Simulation summary

With GGA-PBEsol, we obtain for neutral Ga_Cu in stannite-type CuZn2GaSe4 (32-atom cell) a mean outward shift of the defect site's first shell of neighbours of 0.208 Å and a largest shift of a host atom of 0.212 Å.

With mBJ, we obtain for O_N in B1 scandium nitride (6.25% O) a calculated widest gap near the Fermi level of 1.058 eV and a calculated gap between filled and empty levels of 0.000 eV. Measurements on undoped ScN (Fm-3m) find a band gap of 0.9 eV.

With PET-OMat-S (machine-learned potential), we obtain for Sc3Al2N5 in Immm a shear modulus (Hill average) of 145.8 GPa, a Young's modulus (Hill average) of 355.2 GPa, a highest zone-centre vibration of the computed cell of 692.3 cm⁻¹, a Poisson's ratio (Hill average) of 0.218, a longitudinal speed of sound in a polycrystal of 9.867 km/s and a transverse speed of sound in a polycrystal of 5.926 km/s.

Calculations on a neutral O vacancy (6-fold site) in Sr2GaTaO6 in I4/m (30-atom cell, from the pure elements) with GGA-PBEsol yield a formation energy of 5.8 eV.

Calculations on Ca_Sr in tetragonal Sr2NiTeO6 in I4/m, no. 87 (1 in 10) with r²SCAN (remark: not the ground state) yield a net spin moment of the cell of 10 μB and a largest spin moment on one atom of 1.667 μB.

Calculations on cubic ordered KBr0.75Cl0.25 in Im-3m, no. 229 with PET-OMat-S (machine-learned potential) yield a shear modulus (Hill average) of 7.23 GPa, a Young's modulus (Hill average) of 18.88 GPa, a highest zone-centre vibration of the computed cell of 112.8 cm⁻¹, an energy of mixing from KCl and KBr in the Pm-3m structure of 5.951 meV/atom, a Poisson's ratio (Hill average) of 0.305 and a longitudinal speed of sound in a polycrystal of 3.031 km/s.

With PBE+D3, we obtain for the (010) surface of KNa2Cl3 in Immm (11.8 Å film) (remark: doubtful: it includes the strain energy of another functional's geometry) a surface energy of 0.2 J/m².

Calculations on the (001) face of orthorhombic NaO4Cl (14.2 Å film) with GGA-PBEsol yield a surface energy of 0.1 J/m².

With r²SCAN, we obtain for trigonal SnGe2Si9 in P31m, no. 157 a formation energy of 0.1 eV per atom.

With r²SCAN, we obtain for monoclinic Y2Lu2O3S3 in Pm, no. 6 (remark: doubtful: it includes the strain energy of another functional's geometry) an energy of mixing from Y4O3S3 and Lu4O3S3 in the Pm structure of 5.296 meV/atom.

With PBE+D3(BJ), we obtain for As_Se (site 1 of 4) in trigonal Mo3NbS4Se4 in P3m1, no. 156 (1 in 12) (remark: doubtful) a density of states within about 0.4 eV of the Fermi level of 0.311 states/eV per atom.

With MEAM (force field), we obtain for the (100) face of monoclinic FeCoNi in C2/m, no. 12 (11.9 Å film) a surface energy of 1.8 J/m².